First-principles data

compound  symmetry  system  method  result
Y3Ru2In  P4/mmm, #123  +1% strain applied along the [100] axis  HSEsol  computed band gap 0.00 eV
RhLiZnGa  Pm  +0.75% uniaxial strain along [001]  GGA-PBEsol  mean density of states in a window of roughly ±0.2 eV centred on EF 0.284 states/eV per atom; E_strain 0.262 meV per atom; longitudinal stress in uniaxial tension (+) or compression (−) 1.045 GPa
CaGa2Se2Te2  Cccm, #66  -  PET-OMAD-S (machine-learned potential)  average volume per atom 27.4 Å³/atom
Zr2VNi3  R-3m, #166  -  DFT-LDA  mean density of states in a window of roughly ±0.2 eV centred on EF 1.275 states/eV per atom